compound; system; functional; remark; E_a from the adsorbed reactant [eV]
O2_ads → 2 O_ads on Ru(0001) (PF3 precoverage = 2.9 nm⁻²); in-plane cell area 1.02 nm²; RPBE//rev-vdW-DF2; "an adsorbed state may be short-lived; the saddle is mainly another motion than the bond's breaking"; 0.20